Within DFT-r2SCAN, HgSn₂ZnTe₄ (space group No. 12) is found to have an E_form of -0.20 eV/atom.
zinc-blende manganese mononitride (space group No. 216) was studied in PBEsol+DMFT, where its highest long-lived on-site d-electron moment in the paramagnetic (PM) phase equals 1.372 μ_B, its largest equal-time local magnetic moment of any d shell equals 2.362 μ_B and its quasiparticle mass enhancement factor m*/mb equals 3.025.
B₂NP (space group No. 160) ((0001)-plane biaxial strain: +1.5%) was studied in SevenNet-l3i5 (machine-learned potential), where its frequency of the lowest Γ-point optical mode (negative values denote imaginary frequencies) equals 177.7 1/cm.
V₃Zn₆Al₂Ga (space group No. 12) was studied in SOGGA11, where its V/N equals 14.9 Å^3/atom.
Ba₂ScAuO₆ (space group No. 225) was studied in MACE-MPA-0 (machine-learned potential), where its Hill-averaged shear modulus GH equals 70.04 GPa, its Young's modulus (Voigt–Reuss–Hill average) equals 179.0 GPa, its C11 equals 235.9 GPa, its C12 equals 83.46 GPa, its C44 equals 66.18 GPa and its polycrystalline Poisson's ratio ν (Hill average) equals 0.278.
Within PET-OMat-S (machine-learned potential), NbRuNiAl (space group I-4m2) (at 2 GPa) is found to have a V/N of 14.2 Å^3/atom.
Y2Cu2In (space group Immm) (on the lattice of Y2Ir2In) was studied in DFT-PBEsol, where its bulk resistivity at room temperature equals 38.6 micro-ohm cm.
AlPd₂ (space group No. 139) was studied in DFT-HSE06, where its electronic density of states near the Fermi level (within about 0.2 eV) equals 0.299 states/eV per atom and its mean magnitude of the group velocity on the Fermi surface equals 8.475 10⁵ m/s.
MgZnSe2 (space group R3m) (at 1.5 GPa) was studied in DFT-PBEsol (remark: without LO-TO splitting), where its highest phonon wavenumber at q = 0 (without LO–TO splitting) equals 306 1/cm.
Within DFT-r2SCAN, Ca₂InGaN₂ (space group No. 99) is found to have an E_form of -0.77 eV/atom.
1T-vanadium disulfide (space group No. 164) was studied in HSE12, where its total magnetic moment per atom equals 0.33 μ_B/atom.
Within rSCAN, Ag₂ScSn (space group No. 123) is found to have a V/N of 19.9 Å^3/atom.
K₂AgNbO₄ (space group No. 82) was studied in MVS (remark: doubtful), where its directionally averaged hole effective mass (harmonic mean) equals 5.691 mₑ.
Within PET-OMAD-S (machine-learned potential), 2H-barium nickelate (+3% biaxial (0001) strain at constant perpendicular cell length) is found to have an energy difference ΔE with respect to the unstrained lattice of 15.25 meV/atom and an average in-plane normal stress (+ tensile, − compressive) of 5.738 GPa.
KYS₂ (space group No. 166) ((112̄0)-plane biaxial strain: +1%) was studied in r²SCAN+D3(BJ)-ATM, where its frequency of the lowest Γ-point optical mode (negative values denote imaginary frequencies) equals 104.8 1/cm, its mean electronic dielectric constant ε∞ equals 4.422 and its polarization-averaged long-wavelength refractive index equals 2.103.
TiNb₂Ta₂N₅ (space group No. 156) was studied in LDA (VWN), where its electronic density of states near the Fermi level (within about 0.2 eV) equals 0.301 states/eV per atom.